Calculated properties

Fr2CuNbS4 [Fddd, No. 70] by r2SCAN+rVV10 -> average Bader charge of Fr 0.84 e, average Bader charge of Cu 0.47 e, average Bader charge of Nb 1.86 e, average Bader charge of S -1.00 e